| formula | theory | remark | adsorption energy relative to the free atom (negative = bound) [eV] |
|---|---|---|---|
| a single Mo adatom on Mo(110) with Au in a quarter of its top layer | PBEsol | the same calculation in r2SCAN+rVV10 missed its lab check on metal adatoms; the adatom is metastable, as it's lower once it enters or rearranges the surface; the added element's arrangement is assumed | -5.948 |